[PBE0-D3(BJ)/SMD//B3LYP-D4 with no outer waters] aqueous conversion of [Sn(OH)2(H2O)] (distorted trigonal pyramidal, singlet) to [Sn(OH)2(H2O)2] (seesaw, singlet), water gained or lost referenced to the liquid (remark: not checked against measurements): standard Gibbs energy change (ΔG°, 25 °C) = 10.9 kJ/mol
[HSE06 on r²SCAN geometries] a-InGaZnO (In:Ga:Zn = 1:2:1), O atom (bonded to 2 In and 2 Ga at 1.86 to 2.32 Å), quenched sample no. 3, free of defects (remark: such values missed their lab check; a learned potential made the glass): ¹⁷O quadrupolar coupling constant C_Q = 2.32 MHz
[PBE0-D3(BJ)/SMD//B3LYP-D4] aqueous Si-Ge scission with HF as the etching species (SiH₃-GeH₃ cluster for SiGe), with 3 extra explicit water molecules and 1 M etchant, via an associative route (remark: this method missed its lab check; the change with temperature is unreliable; ωB97M-V's barriers for Ge and SiGe are far above those from measured etch rates): log10 of the per-bond transition state theory rate in s⁻¹ at 80 °C in 1 M etchant = -1.4
[RPBE//rev-vdW-DF2] Ru(CH₂C(CH)CH₂)(C₆H₆)(a) → Ru(C₆H₆)(a) + CH₂C(CH)CH₂(a) on ruthenium (0001): forward activation barrier from the adsorbed reactant = 0.29 eV
[a collision-limit estimate on ωB97M-V//PBE0-D3(BJ)] gas-phase reaction SiH3Me → SiH3 + Me (remark: not checked against measurements): upper limit of log10 k∞ (k∞ in s⁻¹) at 200 °C = -23.3, upper limit of log10 k∞ (k∞ in s⁻¹) at 300 °C = -16.1, upper limit of log10 k∞ (k∞ in s⁻¹) at 400 °C = -11.0
[LAK on r²SCAN geometries] a-InGaZnO (In:Ga:Zn = 4:2:3), In atom (bonded to 5 O and 1 H; to 5 O without the defect; 2.26 Å from the defect) at an O vacancy holding two H (charge 0; as two H on metals; the missing O was bonded to 4 In; nearest metals In at 2.1 Å, In at 2.2 Å, In at 2.6 Å, In at 2.6 Å and In at 3.3 Å) (remark: such values missed their lab check, which had only other elements; a learned potential made the glass): C_Q (e²qQ/h) of ¹¹⁵In = -363 MHz
[DFT-HSE06] InGaZnO₄ (P2/m), Li atom occupying a Zn lattice site next to a H interstitial defect, Ga and Zn ordered in rows, charge +1, spin 1/2, about C1 symmetry, nucleus: In with 6 O at 2.14 to 2.29 Å and 1 H at 2.41 Å, 4.75 Å from the atom with the most spin (remark: the isotropic part lacks core polarization): ¹¹⁵In HFC tensor principal value closest to zero = -22.2 MHz, A(¹¹⁵In) principal value (second largest in magnitude) = -23.8 MHz, ¹¹⁵In HFC tensor principal value of greatest magnitude = -24.0 MHz
[DFT-r2SCAN] Si dangling bond back-bonded to three C atoms near the interface of SiO₂ on the polar (0001) and (000-1) faces of 4H-SiC, d = 0.8 Å into 4H-SiC, interface 1: SiO₂/Si-face 4H-SiC(0001) (remark: one site in one model; one charge is only metastable; the same calculation in HSE06 failed its lab check): (0/-1) charge transition level above the VBM of 4H-SiC = 2.67 eV
[HSE06 ΔSCF on r²SCAN+rVV10 geometries] hydroxyl-covered (0001) face of alpha-Al₂O₃ bearing 15.3 bridged OH groups per square nanometre, Cl atom (bonded to Sn; accepting an H bond from O; one of 4 alike) of intact adsorbed SnCl4, 0.73 nm⁻² coverage (remark: not checked against measurements; a bond of the surface opens): chemical shift ΔEb of the chlorine 2p3/2 binding energy relative to chlorine bonded to tin in SnCl₄ vapour = -2.86 eV
[B2GP-PLYP-D3(BJ)//ωB97X-D3(BJ)] electron-impact fragmentation of GeF₂Br gas into the cation GeFBr⁺ and the atomic anion F⁻ (remark: not checked against measurements): thermochemical threshold Eth(0 K) = 10.08 eV
[optB88-vdW//r²SCAN+rVV10] amorphous HfO₂ with 6.7 OH per 100 Å² of surface, reaction [C2H5S]* + Hf(NMe2)4 → NMe2* + [C2H5S]Hf(NMe2)3 (Hf(NMe2)4 = tetrakis(dimethylamido)hafnium) at a full inhibitor layer of ethanethiol (bound by EtSH + OH* → C2H5S* + H2O; 3.3 per nm²), 1.19 nm² supercell (remark: not checked against measurements; in the adsorbed product the ligand only bridges to the surface; one patch of a glass that a learned potential made): reaction energy from the separated reactants to the adsorbed products = -0.83 eV
[r²SCAN+rVV10] adsorbed Mg cluster of size n = 5 on W(110), lowest-energy flat-lying configuration: shortest Mg-Mg internuclear distance in the cluster = 3.07 Å, minimum distance to surface W atoms = 2.77 Å, cluster charge by Bader (QTAIM) partitioning = 5.79 e, cluster net spin magnetic moment from Hirshfeld analysis = 0.0 μ_B, E_adh, frozen free-cluster reference (positive = bound) = 11.13 eV